First-principles data

We ran PBE+D3(BJ) on a neutral H interstitial in TeSe5 (P1) (36-atom cell) (remark: doubtful: the moment doesn't fit the electron count, so bands are partly filled on this k-mesh) and found that its net spin moment of the cell is 0.749 μB and its largest spin moment on one atom is 0.153 μB. When a neutral strontium monovacancy (V_Sr) in cubic SrSe (Fm-3m) (32-atom cell) is calculated with DFT (LDA) (remark: doubtful: the moment doesn't fit the electron count, so bands are partly filled on this k-mesh), the net spin moment of the cell is 1.18 μB and the largest spin moment on one atom is 0.086 μB.